First-principles data

r2SCAN meta-GGA gives orthorhombic Cd$_{2}$ZnSe$_{3}$ (space group Cmc2$_{1}$, #36) a bulk modulus of 55 GPa.
r2SCAN+rVV10 gives β-ZrNCl a bulk modulus of 55 GPa.